First-principles data

tetragonal lead(IV) oxide (space group I4/m, No. 87), -4.5% [110] uniaxial strain
functional: PBEsol
energy relative to the unstrained cell: 3.415 meV/atom
uniaxial stress, positive in tension: -1.377 GPa

wurtzite SiGe, (0001) biaxial strain, ε = -2.4%
functional: PBEsol
energy relative to the unstrained cell: 16.34 meV/atom
mean in-plane stress, positive in tension: -5.347 GPa

beta-cristobalite-type germania (space group I-42d, No. 122), uniaxial ε_[001] = +2.4%, ε_⊥ = 0
functional: PET-MAD-S 1.6+D3(BJ) (machine-learned potential)
energy relative to the unstrained cell: 1.623 meV/atom
uniaxial stress, positive in tension: 1.407 GPa

monoclinic Be2ZnSe3 (space group Cc, No. 9), (001) biaxial strain, ε = +1.2%
functional: r2SCAN
energy relative to the unstrained cell: 2.866 meV/atom
mean in-plane stress, positive in tension: 1.983 GPa

galena (PbS) (space group Fm-3m), -0.5% uniaxial strain along [110]
functional: LDA
energy relative to the unstrained cell: 0.144 meV/atom
uniaxial stress, positive in tension: -0.246 GPa

wurtzite MgSe (space group P63mc), +0.75% uniaxial strain along [11-20]
functional: r2SCAN
energy relative to the unstrained cell: 0.216 meV/atom
uniaxial stress, positive in tension: 0.360 GPa

rhombohedral LuCoH6 (space group R-3m, No. 166), (0001) biaxial strain, ε = +2.25%
functional: r2SCAN
energy relative to the unstrained cell: 4.785 meV/atom
mean in-plane stress, positive in tension: 4.729 GPa

orthorhombic GaIn4P2As3 (space group Imm2, No. 44), (001) biaxial strain, ε = +1%
functional: SevenNet-l3i5+D3(BJ) (machine-learned potential)
energy relative to the unstrained cell: 1.446 meV/atom
mean in-plane stress, positive in tension: 0.874 GPa

trigonal CdZn4Te5 (space group P3m1, No. 156), (0001) biaxial strain, ε_∥ = +2%, ε_⊥ = 0
functional: PET-OMat-S (machine-learned potential)
energy relative to the unstrained cell: 7.222 meV/atom
mean in-plane stress, positive in tension: 1.772 GPa

BaAu2P4 (space group Fddd), -1% biaxial strain in the (010) plane
functional: PBEsol
energy relative to the unstrained cell: 0.746 meV/atom
mean in-plane stress, positive in tension: -0.550 GPa

rhombohedral Mo2Cr3Fe (space group R-3m, No. 166), +3% [11-20] uniaxial strain
functional: PET-OMat-S (machine-learned potential)
energy relative to the unstrained cell: 7.011 meV/atom
uniaxial stress, positive in tension: 5.608 GPa

Ba2Sb (space group I4/mmm), -1.5% uniaxial strain along [110], other dimensions held
functional: r2SCAN
energy relative to the unstrained cell: 1.408 meV/atom
uniaxial stress, positive in tension: -0.710 GPa

monoclinic Ca3Al2As4 (space group C2/c, No. 15), (010) biaxial strain, ε = +2.4%
functional: PBEsol
energy relative to the unstrained cell: 8.638 meV/atom
mean in-plane stress, positive in tension: 2.260 GPa

rhombohedral gallium antimonide (space group R-3m, No. 166), +1% [0001] uniaxial strain
functional: r2SCAN
energy relative to the unstrained cell: 0.930 meV/atom
uniaxial stress, positive in tension: 1.007 GPa

tetragonal PdNi2Al (space group P4/mmm, No. 123), uniaxial ε_[001] = -1.5%, ε_⊥ = 0
functional: PET-OMat-S (machine-learned potential)
energy relative to the unstrained cell: 2.091 meV/atom
uniaxial stress, positive in tension: -3.666 GPa

tetragonal Ga2SiSe (space group I-42d, No. 122), (100) biaxial strain, ε = +1%
functional: PBEsol
energy relative to the unstrained cell: 1.283 meV/atom
mean in-plane stress, positive in tension: 0.884 GPa

monoclinic LaLu3N2Se2F2 (space group Cm, No. 8), (010) biaxial strain, ε = -1%
functional: PET-MAD-S 1.6 (machine-learned potential)
energy relative to the unstrained cell: 1.763 meV/atom
mean in-plane stress, positive in tension: -1.496 GPa

rhombohedral TlHF2 (space group R-3m, No. 166), +1% [0001] uniaxial strain
functional: PBEsol
energy relative to the unstrained cell: 0.092 meV/atom
uniaxial stress, positive in tension: 0.157 GPa

rhombohedral Ge4C (space group R3m, No. 160), (0001) biaxial strain, ε = +3%
functional: PET-OMat-S (machine-learned potential)
energy relative to the unstrained cell: 15.53 meV/atom
mean in-plane stress, positive in tension: 4.209 GPa

hexagonal LiO (space group P63/mmc), +1% biaxial strain in the (11-20) plane
functional: PET-OMat-S+D3(BJ) (machine-learned potential)
energy relative to the unstrained cell: 0.941 meV/atom
mean in-plane stress, positive in tension: 1.888 GPa

cubic TaNi5 (space group F-43m, No. 216), +1.2% [111] uniaxial strain
functional: EAM (force field)
energy relative to the unstrained cell: 0.995 meV/atom
uniaxial stress, positive in tension: 2.249 GPa

rhombohedral Ga5PAs3Sb (space group R3m, No. 160), uniaxial ε_[11-20] = +2.25%, ε_⊥ = 0
functional: PET-OMat-S (machine-learned potential)
energy relative to the unstrained cell: 4.053 meV/atom
uniaxial stress, positive in tension: 2.299 GPa

MgCdZn3S5 (space group R3m), -1% uniaxial strain along [1-100]
functional: PBEsol
energy relative to the unstrained cell: 0.468 meV/atom
uniaxial stress, positive in tension: -0.710 GPa

tetragonal AlBN2 (space group P-4m2, No. 115), (001) biaxial strain, ε_∥ = +2%, ε_⊥ = 0
functional: r2SCAN
energy relative to the unstrained cell: 11.75 meV/atom
mean in-plane stress, positive in tension: 11.84 GPa

BaAgSeF (space group P4/nmm), +3% uniaxial strain along [100]
functional: r2SCAN
energy relative to the unstrained cell: 4.265 meV/atom
uniaxial stress, positive in tension: 2.021 GPa

orthorhombic bismuth niobate (space group Cmc21, No. 36), +2.25% [010] uniaxial strain
functional: SevenNet-0 (machine-learned potential)
energy relative to the unstrained cell: 1.463 meV/atom
uniaxial stress, positive in tension: 1.371 GPa

tetragonal Ba4CaTe5 (space group I4/mmm, No. 139), (110) biaxial strain, ε_∥ = +2.4%, ε_⊥ = 0
functional: rev-vdW-DF2
energy relative to the unstrained cell: 12.51 meV/atom
mean in-plane stress, positive in tension: 1.882 GPa

rhombohedral Hg5SSeTe3 (space group R3m, No. 160), -2% [0001] uniaxial strain
functional: PBEsol
energy relative to the unstrained cell: 2.209 meV/atom
uniaxial stress, positive in tension: -1.121 GPa

tetragonal Ti3Cu4 (space group I4/mmm, No. 139), +1% [001] uniaxial strain
functional: MACE-MPA-0 (machine-learned potential)
energy relative to the unstrained cell: 0.528 meV/atom
uniaxial stress, positive in tension: 1.158 GPa

wurtzite silicon carbide, +1.5% shear deformation between [1-100] and [0001]
functional: PET-OMAD-S (machine-learned potential)
energy relative to the unstrained cell: 1.128 meV/atom
shear stress: 2.327 GPa

hexagonal perovskite Ba5Ta4O15, uniaxial ε_[1-100] = +1.6%, ε_⊥ = 0
functional: PBEsol
energy relative to the unstrained cell: 2.704 meV/atom
uniaxial stress, positive in tension: 3.756 GPa

tetragonal BSi2As (space group I-42d, No. 122), (001) biaxial strain, ε = +0.75%
functional: SOGGA
energy relative to the unstrained cell: 1.122 meV/atom
mean in-plane stress, positive in tension: 1.514 GPa